With r2SCAN on HSE06 geometries, we obtain for the Ga-vacancy pair (GaMg–VMg) in magnesia (charge +2, spin 3/2, about C2v symmetry, nucleus: O with 5 Mg at 2.13 to 2.23 Å, with the most spin, mean of 2 alike) a quadrupole coupling eQVzz/h of ¹⁷O of -11.2 MHz and a net spin on the atom (in its Voronoi cell) of 0.629 electrons.
Calculations on gaseous NbCl5(C2H4) (name: pentachloro(ethylene)niobium) with G0W0@ωB97X-D3(BJ)//ωB97X-D3(BJ) (remark: not checked against measurements) yield a binding energy of occupied level 13 (counted from the highest, with levels of like energy grouped) of 24.6 eV, a binding energy of occupied level 14 (counted from the highest, with levels of like energy grouped) of 25.4 eV and a binding energy of occupied level 15 (counted from the highest, with levels of like energy grouped) of 25.4 eV.
Calculations on a shorted capacitor of polar (Pca21) Hf0.5Zr0.5O2 (001) between Mo(110) electrodes (8 cation planes thick, ordered alloy, bcc Mo strained to fit the film, abrupt single-domain model, polarization counted from cubic fluorite, with Ta in place of the metal of the electrode's first plane at its top interface, polarized away from the top interface) with r2SCAN+rVV10 (remark: the same calculation in HSE06 missed its lab check) yield an electron barrier (interface that the polarization points away from) of 1.30 eV, an electron barrier (interface that the polarization points toward) of 1.49 eV, a hole barrier (interface that the polarization points away from) of 3.32 eV and a hole barrier (interface that the polarization points toward) of 3.13 eV.
With RPBE ΔSCF on r2SCAN+rVV10 geometries, we obtain for a surface Mo atom (bonded to H and 10 Mo, and to Si of the adsorbate; 0.1 Å above the adsorbate-free surface's top heavy atom; one of 2 alike) beside reacted SiH3(NEt2) (split into C4H11NSi (on Mo) and 2 × H (on Mo)) on bare Mo(110) (coverage 0.89 per nm²) (remark: its lab check passed, but had no case like this; other products may be lower) a core-level Mo 3d5/2 binding energy (from the Fermi level, calibrated to one measured line) of 227.66 eV and a core-level Mo 3d5/2 binding-energy shift (relative to the substrate's own line) of -0.24 eV.
Calculations on an N dangling bond (backed by two Ga and one Al) with added F near the interface of Al2O3 on Al0.25Ga0.75N(0001) (1.3 Å into the Al0.25Ga0.75N from interface 2, the N face, (000-1), of Al0.25Ga0.75N against Al2O3) with HSE (remark: one site in one model; shallow levels aren't counted; a lower structure may be missing; the passivant doesn't stay bonded at the defect; the defect moves or rebonds away from this site) yield a stable charge with the Fermi level at the VBM of Al0.25Ga0.75N of 0.00 e and a stable charge with the Fermi level at the CBM of Al0.25Ga0.75N of -2 e.
With PBEsol on r2SCAN geometries, we obtain for Ag on Zr's site in amorphous Ni50Zr50 (mean over sites) (remark: not checked against measurements; a learned potential made the glass; only 1 site gave a value; sites were chosen for an easy hop of the host's atom) a binding energy to a neighbouring Zr vacancy (positive if they attract) of -0.18 eV and a barrier to hop into a neighbouring Zr vacancy of 0.36 eV.
Calculations on an extra Fe atom in organosilicate glass (SiCOH) with one methyl group to each Si (charge -1, mean over cells' lowest sites) with r²SCAN (remark: the glass is a bond-switching model) yield a Bader charge of Fe of 0.45 e and a net spin moment of 3 μB.
With rev-vdW-DF2, we obtain for an ordered monolayer of the phosphonic acid C18H39O3P (R-PO(OH)2 → RPO3H* + H*, R = octadecyl, H* on a surface anion) on uncoated beta-Ga2O3(010) (1-molecule cell, 1.46 molecules/nm²) (remark: not checked against measurements; the uncoated surface has a lower, rebuilt form; protons moved, so the layer isn't quite the equation's product) a reaction energy per molecule (from the uncoated surface and the gas, negative if favourable) of -5.49 eV and a reaction energy per area (from the uncoated surface and the gas, negative if favourable) of -8.0 eV/nm².
Calculations on an O atom (bonded to 4 In at 2.11 to 2.37 Å) in indium gallium oxide (amorphous, 2 In per 1 Ga) (quenched structure 8, no defects) with HSE06 on r2SCAN geometries (remark: such values missed their lab check; a learned potential made the glass) yield a quadrupole coupling C_Q of ¹⁷O of 2.05 MHz.
With HSE06+D3(BJ)//r2SCAN+rVV10, we obtain for In_2/1T-PtSe2 (monolayer) (minimum-energy configuration found, non-reacted with the surface) (remark: the same calculation in r2SCAN+rVV10 missed its lab check; the program warned about an electronic state) a binding energy per atom against isolated adatoms (positive if bound) of 0.02 eV, an energy to detach one atom as an isolated adatom of 0.05 eV and a binding energy per atom against free atoms (positive if bound) of 1.85 eV.
Calculations on Cl on O's site next to N on O's site in alpha-Al2O3 in R-3c (charge +1, spin 1/2, about C1 symmetry, nucleus: Al with 5 O at 1.85 to 2.00 Å and 1 N at 1.91 Å, 1.91 Å from the atom with the most spin) with DD-PBE0 on HSE06 geometries yield a quadrupole coupling eQVzz/h of ²⁷Al of -5.53 MHz and a net spin on the atom (in its Voronoi cell) of 0.003 electrons.
Calculations on hydrogen interstitial defect in a-In-Ti-O, In/Ti = 5/1 (sample-averaged) with HSE (remark: a learned potential made the glass; not checked against measurements; the RPA puts such levels lower in energy; single trapped electrons weren't searched, and may be lower in hybrids) yield a transition level below conduction band (+1/-1, between each charge's most stable site, counting only the hydride at -1) of -0.90 eV and a transition level below conduction band (+1/-1, between each charge's most stable site) of -0.50 eV.
With B3LYP-D4/C-PCM with no outer waters, we obtain for [Ru(C10H12N2O8)(H2O)]²⁻ in aqueous solution (octahedral, singlet, ligand bound by 2 amine N and 3 carboxyl O; ligand, in any protonation state: ethylenediaminetetraacetate) a highest harmonic wavenumber of 3806 cm-1.
Calculations on the reaction Ti(Me2amd)* + F* + H(Me2amd)(g) → Ti(Me2amd)2* + HF(g) (Me2amd = N,N'-dimethylacetamidinate) at a top Ti atom (originally bonded to 4 O and 2 F) on fluorinated anatase TiO2 (101) slab with 10.3 F atoms per square nanometre (surface area of 1.16 nm² per cell) with rev-vdW-DF2//r2SCAN+rVV10 (remark: not checked against measurements; a state may be metastable) yield a reaction energy of the ligand's uptake of 0.58 eV.
With harmonic transition-state theory on RPBE//rev-vdW-DF2, we obtain for dissociation of adsorbed SiH2Cl2 into SiH2Cl* and Cl* on Si-terminated TaSi2(10-12) bearing 7.9 CH3O per nm² (in-plane cell area 1.53 nm²) (remark: the layer has a lower arrangement that the search missed; the saddle has no imaginary mode on a rigid slab; the surface itself rearranges; counts from the reactant's rearranged layer; the top may be too high, as its layer is in a higher form than the reactant's; the search may have missed a lower arrangement of the layer; may include a further rebuilding of the surface; a lower path, on which other bonds change too, may exist; the barrier may be too low, as DFT didn't follow the whole path) a log10 of the reaction probability per collision from the gas (300 °C, if the layer doesn't block it) of -26.7.
With LAK with a full core hole on r2SCAN geometries, we obtain for an O atom (of a hydroxyl; neighbours In at 2.08 Å (which has 5 O), In at 2.10 Å (5 O); H at 0.997 Å; 1.0 Å from the defect) at interstitial H (charge +1; as a hydroxyl; nearest metals Zn at 2.5 Å, In at 2.6 Å, In at 2.7 Å, In at 3.1 Å and Zn at 3.1 Å) in indium zinc oxide (amorphous, 2 In per 1 Zn) (remark: such values missed their lab check; a learned potential made the glass; includes a lasting rearrangement of the glass) a shift of the onset of the O K-edge absorption (relative to the same atom without the defect) of 1.27 eV and a shift of the centroid of the O K-edge absorption (relative to the same atom without the defect) of 0.92 eV.
With ωB97M-V/C-PCM//B3LYP-D4, we obtain for cleavage of Ge–O in Ge(GeH3)3–OGeH3 by HF2⁻ (aq.), native Ge oxide cluster model (plus 3 explicit H2O, etchant conc. 1 M, proceeding associatively) (remark: this method missed its lab check) a Gibbs energy of the reactant complex relative to the separated reactants (25 °C) of 32.3 kJ/mol, a Gibbs energy of the intermediate relative to the separated reactants (adduct, 25 °C) of 47.8 kJ/mol, a Gibbs energy of the second transition state relative to the separated reactants (Ge-F forms, Ge-O breaks and H transfer, 25 °C) of 72.1 kJ/mol and a Gibbs energy of the product complex relative to the separated reactants (25 °C) of 20.9 kJ/mol.
Calculations on one Ar atom on free-standing monolayer 1H-MoSe2 with O in place of one Se of the upper face with RPBE-D3(0) on r2SCAN+rVV10 geometries (remark: r2SCAN+rVV10 missed its lab check on the few such cases measured; bonds of the sheet break open; new bonds form within the sheet; partly strain, at r2SCAN+rVV10's lattice constant) yield an energy relative to the free gas (at the transition state for passing through) of 8.85 eV.
With HSE, we obtain for Ta-site Fe (FeTa) in orthorhombic SBT in Cmc2_1, orthorhombic a distance from the Fe atom to its nearest neighbour, O (charge +2) of 1.77 Å, a displacement of the Fe atom from the lattice site (charge +2) of 0.39 Å, a distance from the Fe atom to its nearest neighbour, O (charge -1) of 1.73 Å, a displacement of the Fe atom from the lattice site (charge -1) of 0.08 Å, a distance from the Fe atom to its nearest neighbour, O (charge -2) of 1.90 Å and a displacement of the Fe atom from the lattice site (charge -2) of 0.06 Å.
With RPBE at r2SCAN's lattice, we obtain for P on Te's site in zinc-blende CdTe in F-43m (charge -1, Td symmetry, local vibrational mode: the only one, 3-fold degenerate) a harmonic wavenumber (64-site cell, one k-point) of 303 cm-1.
With DD-PBE0, we obtain for Si self-diffusion along the Σ5 (001) twist grain boundary in diamond-cubic Si (net charge 0 e) (remark: not checked against measurements) a migration barrier of the Si vacancy (along [310]) of 1.85 eV, a migration barrier of the Si vacancy (along [-130]) of 1.85 eV, a migration barrier of the Si self-interstitial (along [310]) of 0.96 eV and a migration barrier of the Si self-interstitial (along [-130]) of 1.14 eV.
With r2SCAN ΔSCF, we obtain for the Se-Se pair (SeS–SeS) in 2H-molybdenum(IV) sulfide in P6_3/mmc, hexagonal (2H polytype, at the measured lattice, charge 0, atom: S with 3 Mo at 2.40 Å, 5.5 Å from the defect) (remark: such values missed their lab check, which had only other elements) a core-level S 2p binding-energy shift (relative to the perfect crystal) of -0.04 eV, an initial-state part of the S 2p shift (relative to the perfect crystal) of -0.03 eV and a final-state (screening) part of the S 2p shift (relative to the perfect crystal) of -0.01 eV.
With PBE0-D3(BJ)/SMD//B3LYP-D4, we obtain for the aqueous reaction HOOCCOOH + Ge(OH)3(OSiH3) → Ge(OH)3(OC(O)(C(O)(OH))) + SiH3(OH) (1 molar in pure water, molecules treated as undissociated, explicit solvent omitted) (remark: checked against only a few measurements) a Gibbs energy of reaction at 25 °C of 12.7 kJ/mol.
With RPBE ΔSCF on r2SCAN+rVV10 geometries, we obtain for a C atom (bonded to 2 H and 2 C; C-C 1.52 Å) of intact adsorbed BuSH on pristine W(110) (0.88 nm⁻² coverage) (remark: its lab check passed, but had no case like this; at best metastable, as a reacted form is lower; the hole is probably overscreened in this small cell; a charge-transfer final state, so the main line may lie higher) a core-level C 1s binding energy (from the Fermi level, calibrated to one measured line) of 285.10 eV.
With GGA-PBEsol, we obtain for In on Ge's site next to N on Ge's site in diamond-cubic Ge in Fd-3m (at the measured lattice, charge 0, C3v symmetry) a mean distance from N to 3 Ge neighbours (for the defect's N, 64-site cell, one k-point) of 2.061 Å.
With r2SCAN+rVV10, we obtain for a short-circuited metal-ferroelectric-metal capacitor with (001)-oriented Pca21 Hf0.5Zr0.5O2 and RuAl(110) electrodes (8 cation planes thick, ordered alloy, CsCl-type RuAl strained to fit the film, abrupt single-domain model, polarization counted from cubic fluorite, with 1/2 O removed and 1/2 F added for each outermost cation at its top interface, at the bottom electrode) (remark: this method missed its lab check; includes any change in the interface's bonding) a change in the electron barrier on polarization switching (pointing away from the electrode minus toward it) of 0.00 eV and an effective screening length of 0.000 Å.
Calculations on the forward step from cyclo[CH2CH2CH2CH2CH2CH2CH2CH]* to cyclo[CH2CH2CH2CH2CH2CH2CHCH]* + H* on the Al/Cu-terminated (101) surface of θ-CuAl2 with RPBE//rev-vdW-DF2 (remark: not checked against measurements) yield a reaction energy (each species adsorbed separately) of 0.31 eV.
With r²SCAN, we obtain for vacancy-compensated HfO2:Y (space group Pca21, 12.5 at.% Y on a cation basis, 3.12% of O sites empty, dopants filling neighboring cation planes ⊥ c in turn) (mechanically free Hf28Y4O62 cell, single-domain switching, spacer layers turning polar and polar layers nonpolar) (remark: not checked against measurements; a more distorted form of the stress-free polar phase is lower) a switching barrier of 34.8 meV per formula unit, an energy of the reversed state relative to the start, with the dopants left in place of 18.1 meV per formula unit and a spontaneous polarization (half the charge switched along c) of 41.6 μC/cm².
With GGA-PBEsol, we obtain for migration of Si along a Σ3 [1-10](111) symmetric tilt grain boundary in fcc-Al (remark: the same calculation in r2SCAN missed its lab check) an energy of the substitutional Si above the most stable state of Si there of 0.00 eV, an energy of the pair of substitutional Si and a vacancy on Al sites above the most stable state of Si there of 0.66 eV and an energy of the Si interstitial or interstitialcy above the most stable state of Si there of 1.98 eV.
Calculations on an isolated Hf adatom at a close-packed step edge of Rh(100) with GGA-PBEsol (remark: the same calculation in r2SCAN+rVV10 missed its lab check on barriers) yield a hopping barrier on the upper terrace of 1.017 eV, a hopping barrier along the step's foot of 0.636 eV, a barrier for descending the step by a hop, from its upper edge of 1.746 eV, a Ehrlich-Schwoebel barrier by a hop (descent saddle less terrace saddle) of 0.947 eV, a barrier for descending the step by exchange, from its upper edge of 1.038 eV and a Ehrlich-Schwoebel barrier by exchange (descent saddle less terrace saddle) of 0.239 eV.
With HSE, we obtain for interstitial C in ZrSiO4 in I41/amd (remark: a lower state may be missing; the host's gap may be too narrow; this method missed its lab check) a transition level above valence band (+4/+2) of 2.51 eV, a transition level below conduction band (+4/+2) of 3.95 eV, a transition level above valence band (+2/0) of 3.24 eV, a transition level below conduction band (+2/0) of 3.22 eV, a transition level above valence band (0/-1) of 4.06 eV and a transition level below conduction band (0/-1) of 2.40 eV.
With rev-vdW-DF2, we obtain for an ordered monolayer of the phosphonic acid C4H11O3P (R-PO(OH)2 → RPO3* + H2, R = butyl) on pristine Au(111) (1-molecule cell, 3.43 molecules/nm²) (remark: not checked against measurements; without the herringbone reconstruction) a reaction energy per molecule (from the uncoated surface and the gas, negative if favourable) of 0.89 eV, a reaction energy per area (from the uncoated surface and the gas, negative if favourable) of 3.0 eV/nm² and a work function of the uncoated surface of 5.46 eV.